DFT results

Within r2SCAN, As$_{i}$ diffusion in zinc-blende ZnS (path: the lowest for long-range travel, charge -1) (remark: a rival form or path lies close; not checked against measurements) is found to have an activation volume for migration (positive when the barrier increases with pressure) of -3.3 Å^3, a strain derivative of the migration barrier for biaxial strain in the (001) plane (tensile positive), minimum over orientations of -76 meV/%, a strain derivative of the migration barrier for biaxial strain in the (001) plane (tensile positive), maximum over orientations of 120 meV/%, a min. dE_m/dε over orientations (uniaxial stress ∥ [110], tensile ε > 0) of -39 meV/% and a largest (most positive) strain coefficient of the migration energy among orientations, under uniaxial tension along [110] of 89 meV/%.
Within HSE06, In$_{i}$ diffusion in cubic scandium oxide (Ia$\bar{3}$, cubic) (path: the lowest for long-range travel, charge +3) (remark: a rival form or path lies close; not checked against measurements) is found to have an activation volume for migration (positive when the barrier increases with pressure) of 7.6 Å^3, a strain derivative of the migration barrier for biaxial strain in the (001) plane (tensile positive), minimum over orientations of -128 meV/%, a strain derivative of the migration barrier for biaxial strain in the (001) plane (tensile positive), maximum over orientations of -67 meV/%, a min. dE_m/dε over orientations (uniaxial stress ∥ [110], tensile ε > 0) of -72 meV/% and a largest (most positive) strain coefficient of the migration energy among orientations, under uniaxial tension along [110] of -7 meV/%.
Br$_{i}$ diffusion in CuAu-type InGaAs$_{2}$ (an ordered alloy, path: the lowest for long-range travel within one plane, charge +1) was studied in HSE06 (remark: a rival form or path lies close; not checked against measurements), where its activation volume for migration (positive when the barrier increases with pressure) equals 4.7 Å^3, its biaxial strain sensitivity of the activation energy for migration, (001) plane, tension positive equals -69 meV/%, its lowest slope of migration energy versus tensile strain among orientations, uniaxial stress along [100] (tetragonal axes) equals -85 meV/% and its highest slope of migration energy versus tensile strain among orientations, uniaxial stress along [100] (tetragonal axes) equals 17 meV/%.
Sb$_{i}$ diffusion in InP (indium phosphide) (path: the lowest for long-range travel, charge +3) was studied in r2SCAN (remark: a rival form or path lies close; this method missed its lab check), where its activation volume for migration (positive when the barrier increases with pressure) equals -2.5 Å^3, its strain derivative of the migration barrier for biaxial strain in the (001) plane (tensile positive), minimum over orientations equals -10 meV/%, its strain derivative of the migration barrier for biaxial strain in the (001) plane (tensile positive), maximum over orientations equals 48 meV/%, its min. dE_m/dε over orientations (uniaxial stress ∥ [110], tensile ε > 0) equals -44 meV/% and its largest (most positive) strain coefficient of the migration energy among orientations, under uniaxial tension along [110] equals 54 meV/%.